Calculated properties

According to r²SCAN+rVV10, a 2D sheet of TaCoTe5 (space group Cmcm, #63) (2 layers) has an average DOS within approximately ±0.2 eV of the Fermi level of 0.489 states/eV per atom.
According to LDA, TaMoS3Se (space group Pmc21, #26) (remark: doubtful: it includes the strain energy of another functional's geometry) has a ΔHf of -1.05 eV atom⁻¹.
At the r²SCAN level, Sr2PtAl (space group R3m, #160) shows a cell volume per atom of 34.1 Å³/atom.
According to r²SCAN, ScAgSnS4 (space group Imma, #74) has a θD^el of 284.8 K.
According to LDA, CsRbLi2Br4 (space group Imm2, #44) has a ΔHf of -1.91 eV atom⁻¹.
According to GGA-PBEsol, a (10-11)-oriented surface of zeta-V4C3 (7.5 Å film) has a surface energy of 3.79 J/m².
At the MS0 level, Ca2Cu2AsSb (space group P-6m2, #187) (remark: doubtful: the average over energy may be far from the value at the Fermi level itself, and can even change the other way) shows an average DOS within approximately ±0.4 eV of the Fermi level of 0.227 states/eV per atom.
At the r²SCAN level, WTiSiGe3 (space group C2, #5) shows a minimum interatomic distance of 2.521 angstrom.
At the GGA-PBEsol level, Fe2PtNi (space group I-4m2) shows a calculated bandgap of 0.00 eV.
At the vdW-DF-cx level, Mn4VFeAl2 (space group P4/mmm, #123) (remark: doubtful) shows a total magnetic moment per atom of 0.63 μB per atom.
At the BEEF-vdW level, BaSrAg2AsSb (space group Imm2, #44) (remark: doubtful: it includes the strain energy of another functional's geometry) shows a mixing energy relative to Ba2Ag2AsSb and Sr2Ag2AsSb in the P-6m2 structure of 6.228 meV/atom.
According to GGA-PBEsol, a (110)-oriented surface of ScRh4 (space group I4/m, #87) (12.9 Å film) has a workfunction of 4.83 eV.
At the LDA level, a neutral Mg interstitial in MgY2Sc (space group P4mm) (32-atom cell, from the pure elements) (remark: doubtful: it includes the strain energy of another functional's geometry) shows a defect formation energy of 0.92 eV.
According to HISS, a (001)-oriented surface of BiInS3 (space group Pnma, #62) (13.0 Å film) (remark: doubtful: it includes the strain energy of another functional's geometry) has a surface energy of 0.10 J/m².
At the GGA-PBEsol level, the point defect V_Pd[0] (site 1 of 5) in MgTiPd14 (space group P4/mmm, #123) (32-atom cell) shows an average DOS within approximately ±0.4 eV of the Fermi level of 1.077 states/eV per atom.
At the BEEF-vdW level, the point defect S_Te[0] (site 4 of 4) in a sheet of Ga6Te4SeS (60-atom cell) (remark: doubtful) shows an IP of 5.61 eV.
According to GGA-PBEsol, Ru2CoNi2Al5 (space group P4/mmm, #123) has a total magnetic moment per atom of 0.04 μB per atom.
At the rVV10 level, a 2D sheet of Mn2Ga2Se5 (space group P-3m1, #164) (2 layers) (remark: not the ground state) shows a total magnetic moment per atom of 1.05 μB per atom.
At the GGA-PBEsol level, a (0001) slab of Fe2Al (about 10 Å thick ({111} on the underlying cubic axes)) shows a workfunction of 3.93 eV.
At the PBEsol+SOC level, the point defect Na_Ba[0] (site 1 of 2) in NaBa3Ta2O9 (space group P-3m1, #164) (30-atom cell) shows an average DOS within approximately ±0.4 eV of the Fermi level of 0.700 states/eV per atom.
According to PET-OMAD-S (machine-learned potential), the point defect Ge_In (next to 1 N) in In3AlN2As2 (space group Cm, #8) (1 in 12) has a substitution energy E_sub of -0.45 eV.
According to r²SCAN, a (100) slab of CaZn2AlSi (about 12 Å thick ({100} on the underlying tetragonal axes), with Li for the outermost Ca) has a workfunction of 4.37 eV.
According to MACE-MPA-0 (machine-learned potential), HfTi2C3 (space group I4/mmm, #139) has a ΔHf of -0.88 eV atom⁻¹.
According to PET-OMat-S (machine-learned potential), the point defect Au_Sc (site 1 of 2) in scandium(III) sulfide (space group Fddd, #70) (1 in 16) has a substitution energy E_sub of 6.02 eV.